Computed values

NaSrRhF6 (space group No. 149) was studied in AM05, where its E_form equals -2.70 eV per atom.